| crystal | case | theory | remark | result |
|---|---|---|---|---|
| Te–I pair (neutral atoms, isolated) | zero of energy at infinitely separated atoms, lowest electronic state obtained | scalar-relativistic LDA | not checked against measurements | E_int at R = 2.4 Å -2.651 eV |
| Be–Mn pair (neutral atoms, isolated) | zero of energy at infinitely separated atoms, lowest electronic state obtained | scalar-relativistic r2SCAN | not checked against measurements | E_int at R = 0.1 Å 7329.2 eV; E_int at R = 0.125 Å 5144.0 eV; E_int at R = 0.15 Å 3788.3 eV; E_int at R = 0.2 Å 2222.6 eV; E_int at R = 0.25 Å 1384.6 eV; E_int at R = 0.3 Å 904.0 eV |
| an isolated pair of neutral Cl and Pt atoms | lowest electronic state found, relative to the separate atoms | scalar-relativistic MP2 | not checked against measurements | E_int at R = 0.45 Å 2535.5 eV; E_int at R = 0.5 Å 1830.7 eV; E_int at R = 0.6 Å 1020.1 eV; E_int at R = 0.7 Å 603.3 eV; E_int at R = 0.8 Å 361.3 eV; E_int at R = 0.9 Å 217.6 eV |
| an isolated pair of neutral Y and Bi atoms | lowest electronic state found, relative to the separate atoms | scalar-relativistic CCSD(T) | not checked against measurements; lacks spin-orbit coupling, which matters here | E_int at R = 1.1 Å 199.1 eV; E_int at R = 1.2 Å 135.3 eV; E_int at R = 1.3 Å 93.29 eV; E_int at R = 1.4 Å 64.46 eV; E_int at R = 1.5 Å 44.60 eV; E_int at R = 1.6 Å 30.48 eV |
| an isolated pair of neutral Na and Ge atoms | lowest electronic state found, relative to the separate atoms | scalar-relativistic LDA | not checked against measurements | E_int at R = 1.6 Å 5.007 eV; E_int at R = 1.8 Å 1.786 eV; E_int at R = 2 Å -0.003 eV; E_int at R = 2.2 Å -0.944 eV; E_int at R = 2.4 Å -1.384 eV |
| Ag–Sb pair (neutral atoms, isolated) | zero of energy at infinitely separated atoms, lowest electronic state obtained | scalar-relativistic Hartree-Fock | not checked against measurements | E_int at R = 0.35 Å 9052.5 eV; E_int at R = 0.4 Å 6269.6 eV; E_int at R = 0.45 Å 4548.9 eV; E_int at R = 0.5 Å 3394.4 eV; E_int at R = 0.6 Å 1938.6 eV; E_int at R = 0.7 Å 1121.4 eV |
| Li–Hf pair (neutral atoms, isolated) | zero of energy at infinitely separated atoms, lowest electronic state obtained | scalar-relativistic LDA | not checked against measurements | E_int at R = 0.4 Å 677.4 eV; E_int at R = 0.45 Å 485.3 eV; E_int at R = 0.5 Å 354.1 eV; E_int at R = 0.6 Å 199.1 eV |
| an isolated pair of neutral Li and Co atoms | lowest electronic state found, relative to the separate atoms | scalar-relativistic r2SCAN | not checked against measurements; r2SCAN's free Co atom has a configuration that isn't the lowest in CCSD(T) | E_int at R = 0.5 Å 178.9 eV; E_int at R = 0.6 Å 102.6 eV; E_int at R = 0.7 Å 59.52 eV; E_int at R = 0.8 Å 34.58 eV; E_int at R = 0.9 Å 20.46 eV; E_int at R = 1 Å 12.29 eV |
| O–Ba pair (neutral atoms, isolated) | zero of energy at infinitely separated atoms, lowest electronic state obtained | scalar-relativistic MP2 | not checked against measurements | E_int at R = 1.1 Å 37.25 eV; E_int at R = 1.2 Å 19.57 eV; E_int at R = 1.3 Å 9.013 eV; E_int at R = 1.4 Å 2.685 eV; E_int at R = 1.5 Å -1.139 eV; E_int at R = 1.6 Å -3.463 eV |
| an isolated pair of neutral Cu and Re atoms | lowest electronic state found, relative to the separate atoms | scalar-relativistic PBE0 | not checked against measurements | E_int at R = 0.35 Å 7668.0 eV; E_int at R = 0.4 Å 5169.3 eV; E_int at R = 0.45 Å 3612.7 eV; E_int at R = 0.5 Å 2592.7 eV; E_int at R = 0.6 Å 1380.1 eV; E_int at R = 0.7 Å 745.3 eV |
| Na–Zn pair (neutral atoms, isolated) | zero of energy at infinitely separated atoms, lowest electronic state obtained | scalar-relativistic MP2 | not checked against measurements | E_int at R = 1.6 Å 5.980 eV; E_int at R = 1.8 Å 3.343 eV; E_int at R = 2 Å 1.860 eV; E_int at R = 2.2 Å 1.009 eV; E_int at R = 2.4 Å 0.528 eV; E_int at R = 2.6 Å 0.264 eV |
| K–Pd pair (neutral atoms, isolated) | zero of energy at infinitely separated atoms, lowest electronic state obtained | scalar-relativistic MP2 | not checked against measurements | E_int at R = 0.3 Å 6127.3 eV; E_int at R = 0.35 Å 4173.7 eV; E_int at R = 0.4 Å 2908.5 eV; E_int at R = 0.45 Å 2096.5 eV; E_int at R = 0.5 Å 1550.9 eV; E_int at R = 0.6 Å 900.5 eV |
| an isolated pair of neutral N and Bi atoms | lowest electronic state found, relative to the separate atoms | scalar-relativistic ωB97M-V | not checked against measurements; lacks spin-orbit coupling, which matters here | E_int at R = 0.8 Å 193.7 eV; E_int at R = 0.9 Å 121.8 eV; E_int at R = 1 Å 77.52 eV; E_int at R = 1.1 Å 48.17 eV; E_int at R = 1.2 Å 28.63 eV; E_int at R = 1.3 Å 15.90 eV |
| Cr–Pt pair (neutral atoms, isolated) | zero of energy at infinitely separated atoms, lowest electronic state obtained | scalar-relativistic ωB97M-V | not checked against measurements; lacks spin-orbit coupling, which matters here | E_int at R = 1 Å 144.8 eV; E_int at R = 1.1 Å 88.04 eV; E_int at R = 1.2 Å 53.75 eV; E_int at R = 1.3 Å 32.43 eV; E_int at R = 1.4 Å 19.40 eV; E_int at R = 1.5 Å 11.35 eV |
| an isolated pair of neutral Mg and Hg atoms | lowest electronic state found, relative to the separate atoms | scalar-relativistic ωB97M-V | not checked against measurements | E_int at R = 1.2 Å 54.37 eV; E_int at R = 1.3 Å 36.62 eV; E_int at R = 1.4 Å 25.01 eV; E_int at R = 1.5 Å 17.34 eV; E_int at R = 1.6 Å 12.17 eV; E_int at R = 1.8 Å 6.132 eV |
| He–I pair (neutral atoms, isolated) | zero of energy at infinitely separated atoms, lowest electronic state obtained | scalar-relativistic r2SCAN | not checked against measurements | E_int at R = 0.8 Å 62.82 eV; E_int at R = 0.9 Å 40.34 eV; E_int at R = 1 Å 26.61 eV; E_int at R = 1.1 Å 18.09 eV; E_int at R = 1.2 Å 12.60 eV; E_int at R = 1.3 Å 8.937 eV |